- BiHf4Te3 in P-6m2: rev-vdW-DF2 crystallographic density D$_{x}$ 11.39 g cm⁻³, DOS at E$_{F}$ 0.436 per eV per atom
- tetragonal LaBiOSe$_{2}$ in P4/nmm, tetragonal: r2SCAN+D4 crystallographic density D$_{x}$ 6.93 g cm⁻³, decomposition energy (negative if stable) -5 meV per atom
- Rb2TlPb3F9 in P3c1: a search for other structures (r2SCAN, from learned potentials' guesses) energy of the lowest competing structure found in a search relative to this crystal -2 meV per atom
- cubic AlP: r²SCAN crystallographic density D$_{x}$ 2.34 g cm⁻³, decomposition energy (negative if stable) -587 meV per atom, cohesive energy per atom 4.23 eV atom⁻¹ [measured: density = 2.4 g/cm³ (cubic, 300 K), cohesive energy = 4.2 eV per atom (zincblende)]
- orthorhombic K$_{3}$BaSbTe in Pmma, orthorhombic: r2SCAN+rVV10 fraction of the positive contribution to thermal expansion canceled by modes with negative Grüneisen parameters at 300 K (r2SCAN) 0.0 %, adiabatic barocaloric coefficient dT/dp at 300 K from r2SCAN with van der Waals corrections 25.9 K/GPa
- rhombohedral NaYO$_{2}$ in R-3m, rhombohedral: DD-r2SCANH with spin-orbit coupling computed E$_{gap}$ 7.6 eV
- rhombohedral BaAcTe$_{2}$ in R-3m, rhombohedral: r2SCAN+rVV10 smallest principal value of ħω_p 3.56 eV, solar absorptance of a flat surface 61 %, Q$_{LSP}$ (−ε′/ε″) at 800 nm 0.45
- orthorhombic AgBeF$_{3}$ in Cmc2$_{1}$, orthorhombic: r2SCAN+rVV10 net magnetic moment μ 0.0 Bohr magnetons per atom
- scheelite-type CaMoO$_{4}$ in I4$_{1}$/a, tetragonal: r2SCAN+rVV10 heat of formation -2.8 eV atom⁻¹ [measured: formation enthalpy = -1541.4 kJ/mol (single crystal, 298 K)]
- orthorhombic CsAgBr$_{2}$ in Cmcm, orthorhombic: r²SCAN ε$_{∞}$ (r2SCAN) 3.48
- cubic Rb$_{2}$LiAlF$_{6}$ in Fm-3m, cubic: r²SCAN static ε$_{r}$ 10
- I2O5 in Pbcn: r2SCAN+D4 static ε$_{r}$ 17
- orthorhombic GaO in Imm2, orthorhombic: r²SCAN crystallographic density D$_{x}$ 4.65 g cm⁻³, cohesive energy per atom 4.57 eV atom⁻¹
- orthorhombic WMo$_{4}$As$_{2}$Se$_{8}$ in Imm2, orthorhombic: r²SCAN net magnetic moment μ 0.0 Bohr magnetons per atom
- trigonal InSnSbO$_{6}$ in P312, trigonal: HSE06 atomic volume 12 Å3/atom
- Mo2BC in Cmcm: r²SCAN solar absorptance of a flat surface 38 %, Q$_{LSP}$ (−ε′/ε″) at 633 nm 0.00, reflectance at 633 nm 63 %, light transmittance τ$_{v}$ of a layer of thickness 10 nm under daylight illumination 12 %, reflectivity difference ΔR between polarisations at λ = 633 nm 13 points